DFT results

Q: What does DFT (r2SCAN) give for La2YAg2 in P4/mbm, tetragonal?
A: The electron occupation of the 4d subshell per silver atom is 9.7 and the silver 4d band centre (filled states only, Fermi level at zero) is -5.24 eV.

Task: estimate the r2SCAN+rVV10 result for Pd3P2Se6S2 in P-3m1, trigonal.
Answer: electron occupation of the 4d subshell per palladium atom 9.0, occupied Pd 4d band centre relative to the VBM -2.10 eV, electron occupation of the 3p subshell per phosphorus atom 2.9, electron occupation of the 4p subshell per selenium atom 4.3, occupied Se 4p band centre relative to the VBM -2.98 eV and electron occupation of the 3p subshell per sulfur atom 4.5

Task: estimate the DFT (r2SCAN) result for CaCu6Ga6 in Immm, orthorhombic.
Answer: electron occupation of the 3d subshell per copper atom 9.7, copper 3d band centre (filled states only, Fermi level at zero) -3.55 eV, electron occupation of the 4s subshell per gallium atom 1.2, gallium 4s band centre (filled states only, Fermi level at zero) -6.48 eV, electron occupation of the 4p subshell per gallium atom 2.5 and gallium 4p band centre (filled states only, Fermi level at zero) -3.77 eV

Q: What does DFT (r2SCAN) give for Ca2Pt4InSi3 in P-4m2, tetragonal?
A: The electron occupation of the 5d subshell per platinum atom is 9.1, the platinum 5d band centre (filled states only, Fermi level at zero) is -4.04 eV, the electron occupation of the 5s subshell per indium atom is 1.2, the indium 5s band centre (filled states only, Fermi level at zero) is -6.36 eV, the electron occupation of the 5p subshell per indium atom is 2.3 and the indium 5p band centre (filled states only, Fermi level at zero) is -3.93 eV.